Calculated properties

When MoW4Al (C2/m) is calculated with SevenNet-0 (machine-learned potential), the G_Hill is 33.64 GPa, the Hill Young's modulus E_H is 96.97 GPa, the highest Γ-point phonon frequency of the simulation cell is 299.3 1/cm, the formation energy referenced to the C2/m phases of Mo5Al and W5Al is -10.15 meV/atom, the Poisson's ratio from the Hill-averaged bulk and shear moduli is 0.441 and the longitudinal sound speed in the polycrystalline material is 4.635 km s⁻¹.
When MoOCl4 (phase not stated) is measured, the formation enthalpy is -153 kcal/mol (298 K). We ran r2SCAN+rVV10 on molybdenum(VI) tetrachloride oxide (I4) and found that its formation energy is -1.33 eV atom⁻¹.
When a Ta-on-Sn substitution in Sn2TiO4 (P42/mbc) (1 out of 8) is calculated with r2SCAN+D3(BJ) (remark: doubtful: a missing or small moment may come from starting with too little spin, or none), the energy of substitution is 0.71 eV.
We ran r2SCAN on a Fe-on-Sb substitution (site 2 of 3) in SbTe (P-3m1) (1 out of 24) (remark: doubtful: it includes the strain energy of another functional's geometry) and found that its energy of substitution is 0.52 eV.